Computed values

HfCrC2 (R-3m) was studied in MACE-MPA-0 (machine-learned potential), where its formation energy equals -0.4 eV/atom.

Ni5CuSe6 (R-3) was studied in PBE, where its formation energy equals -0.2 eV/atom.

the Th-Co-Sn compound ThCo₂Sn₂ (P4/nmm, tetragonal) (FM spin arrangement) was studied in rVV10 (remark: doubtful: it includes the strain energy of another functional's geometry), where its formation energy equals -0.3 eV/atom.

Within PBEsol, Cd₃ZnSe₄ (cadmium zinc selenide) (Cmmm, orthorhombic) is found to have a formation energy of -0.4 eV/atom.

PbSiCSn (P3m1, trigonal) was studied in rVV10, where its formation energy equals 0.4 eV/atom.

Within PET-OMat-S (machine-learned potential), ScTiN₂ (scandium titanium nitride) (Pmmn, orthorhombic) is found to have a formation energy of -1.9 eV/atom.

the Fe-Pt-Co compound Fe₂Pt₂Co₃ (I4/mmm, tetragonal) was studied in PBE, where its formation energy equals 0.0 eV/atom.

Within rev-vdW-DF2, Mo₂SSe₃ (P3m1, trigonal) is found to have a formation energy of -0.8 eV/atom.

Within PBE, KScIrO4 (I4mm) (remark: doubtful: it includes the strain energy of another functional's geometry) is found to have a formation energy of -1.6 eV/atom.

Within MACE-MPA-0 (machine-learned potential), the Li-Cu-Sn compound LiCuSn₂ (P3̄m1, trigonal) is found to have a formation energy of -0.1 eV/atom.

Within PET-OMat-S (machine-learned potential), Ta₂Mo₂GeSi₇ (Imm2, orthorhombic) is found to have a formation energy of -0.4 eV/atom.

Within LDA, the Hg-Li compound Hg₃Li (P6₃/mmc, hexagonal) (remark: doubtful: it relaxed to a cell whose proportions differ from the given one's by over 8%) is found to have a formation energy of -0.4 eV/atom. As measured, it has a formation enthalpy of -113 kJ/mol.

Within PET-OMat-S (machine-learned potential), Si₈C₃Ge₅ (Pm, monoclinic) is found to have a formation energy of 0.5 eV/atom.

Within MACE-MPA-0 (machine-learned potential), TiZr₂SiO₈ (Cmm2, orthorhombic) is found to have a formation energy of -3.1 eV/atom.

SiGe (P6₃/mmc, hexagonal) was studied in PW91, where its formation energy equals 0.4 eV/atom.

Within PBE, Li₂ScAlO₄ (lithium scandium aluminum oxide) (P3̄m1, trigonal) is found to have a formation energy of -2.6 eV/atom.

Within AM05, PbZnS2 (R-3m) is found to have a formation energy of -0.4 eV/atom.

CaHgI₃ (calcium mercury iodide) (R3c, rhombohedral) was studied in PET-MAD-S 1.6 (machine-learned potential), where its formation energy equals -1.2 eV/atom.

the Zn-Ti-Sn compound ZnTiSn (P6₃/mmc, hexagonal) was studied in PBE, where its formation energy equals -0.1 eV/atom.

Within r2SCAN, ZrW₃Si₈ (zirconium tungsten silicide) (Amm2, orthorhombic) is found to have a formation energy of -0.1 eV/atom.

Within PBE, TiMoSi₄ (titanium molybdenum silicide) (Cmme, orthorhombic) is found to have a formation energy of -0.4 eV/atom.

Within PET-OMat-S (machine-learned potential), ZrTiS₄ (zirconium titanium sulfide) (P2₁2₁2, orthorhombic) is found to have a formation energy of -1.3 eV/atom.

Within r2SCAN, SnSi₇C₄Ge₄ (P3m1, trigonal) (remark: doubtful: it includes the strain energy of another functional's geometry) is found to have a formation energy of 0.3 eV/atom.

LaLuO₃ (lanthanum lutetium oxide) (P3m1, trigonal) was studied in PBE+D3(BJ), where its formation energy equals -3.6 eV/atom.